First-principles data

[r²SCAN-D4//ωB97X-D3(BJ)] gas-phase dissociative electron attachment e⁻ + nBuSH → CH3CH2CH2CH2S⁻ + H, parent molecule: 1-butanethiol (remark: not checked against measurements): 0 K thermochemical limit for the reaction = 1.70 eV
[r²SCAN-D4//ωB97X-D3(BJ)] gas-phase dissociative electron attachment e⁻ + Me2NNH2 → (CH3)2NNH⁻ + H, parent molecule: 1,1-dimethylhydrazine (remark: not checked against measurements): 0 K thermochemical limit for the reaction = 3.33 eV
[PBE0-D3(BJ)//ωB97X-D3(BJ)] the gas-phase dissociative electron attachment e⁻ + SiPhF3 → SiF3⁻ + Ph (remark: not checked against measurements): 0 K thermochemical limit for the reaction = 2.24 eV
[ωB97M-V//ωB97X-D3(BJ)] gas-phase dissociative ionization e⁻ + HfCpCl → HfCp + Cl⁺ + 2 e⁻ (remark: not checked against measurements; a ground state's spin is unsure; spin-contaminated): 0 K thermochemical limit for the reaction = 18.49 eV
[B2GP-PLYP-D3(BJ)//ωB97X-D3(BJ)] gas-phase dissociative ionization e⁻ + PCl2(OiPr) → PCl2⁺ + OiPr + 2 e⁻ (remark: not checked against measurements): 0 K thermochemical limit for the reaction = 12.44 eV
[CCSD(T)//ωB97X-D3(BJ)] gas-phase dissociative ionization e⁻ + c-C3F6 → C3F5⁺ (SMILES F[C]1C(F)(F)C1(F)F) (rearranged) + F + 2 e⁻, parent molecule: hexafluorocyclopropane: 0 K thermochemical limit for the reaction = 11.64 eV
[CCSD(T)//ωB97X-D3(BJ)] gas-phase ion-pair formation e⁻ + In(O)Me → InO⁻ + CH3⁺ + e⁻ (remark: not checked against measurements): 0 K thermochemical limit for the reaction = 9.75 eV
[PBE0-D3(BJ)//ωB97X-D3(BJ)] gas-phase ion-pair formation e⁻ + AlMe3(NH3) → AlMe3⁻ + NH3⁺ + e⁻ (remark: not checked against measurements): 0 K thermochemical limit for the reaction = 11.00 eV
[B2GP-PLYP-D3(BJ)//ωB97X-D3(BJ)] dissociative electron attachment to gas-phase BHF yielding F⁻ and BH (remark: not checked against measurements): 0 K thermochemical limit for the reaction = 3.08 eV
[CCSD(T)//ωB97X-D3(BJ)] gas-phase dissociative ionization e⁻ + SiF2(OiPr) → SiF(OiPr) + F⁺ + 2 e⁻ (remark: not checked against measurements): 0 K thermochemical limit for the reaction = 21.82 eV
[CCSD(T)//ωB97X-D3(BJ)] reaction TaCl2(OH)(g) + e⁻ → TaCl(OH)⁻(g) + Cl(g) (remark: not checked against measurements; a ground state's spin is unsure): 0 K thermochemical limit for the reaction = 3.70 eV
[ωB97M-V//ωB97X-D3(BJ)] the gas-phase ion-pair formation e⁻ + ZnEt(nPr) → ZnEt⁻ + nPr⁺ (rearranged) + e⁻ (remark: not checked against measurements): 0 K thermochemical limit for the reaction = 9.17 eV